Simulation summary

formula	space group	theory	result
HfTiNbPd	P4mm	r2SCAN	spectral width of the hyperbolic regime 0.00 eV; mean interband ε″ (800–2500 nm) 48
Li9Al4	C2/m	r2SCAN	K_0 31 GPa
SnGe3Cl8	P1	r2SCAN+rVV10	V/N 32.2 Å3/atom
Rb3CeF8	I4/mmm	r2SCAN	V/N 19.9 Å3/atom